Simulation summary

With DFT (r2SCAN), we obtain for monoclinic Al$_3$Ba$_6$CoO$_{15}$Sm$_2$ (Cc) (remark: 4f levels left out) a calculated minimum vertical gap between the valence and conduction bands of 2.26 eV.